H<sub>2</sub>(ads) → 2 H(ads) on Mo(110) with 10.7 preadsorbed O atoms per nm², cell cross-section 1.12 nm^2; r²SCAN+rVV10//rev-vdW-DF2 (remark: the same calculation in rev-vdW-DF2 missed its lab check on clean surfaces' barriers; the layer has a lower arrangement that the search missed); barrier height from the adsorbed reactant to the transition state: 0.14 eV; E<sub>TS</sub> − E(gas-phase reactant): -0.22 eV; change in apparent activation energy relative to the clean surface, both measured from the gas phase: 0.23 eV